Computed values

At the r²SCAN+rVV10 level, polar orthorhombic (Pca21) HfO2 with Sn on 6.25% of the cation sites ((111) film at +2% biaxial strain, one quasi-random Hf30Sn2O64 cell) shows an average Z*_Born(Sn) of 4.48 e, an average Z*_Born(Hf) of 5.19 e and an average Z*_Born(O) of -2.57 e.
According to r²SCAN+rVV10, monoclinic (P21/c) Hf0.5Zr0.5O2 with Sn on 6.25% of the cation sites (clamped to the polar phase's (001) plane at 0% biaxial strain, in its own lowest orientation, one quasi-random Hf15Zr15Sn2O64 cell) has an average Z*_Born(Sn) of 4.57 e, an average Z*_Born(Hf) of 5.17 e, an average Z*_Born(Zr) of 5.24 e and an average Z*_Born(O) of -2.58 e.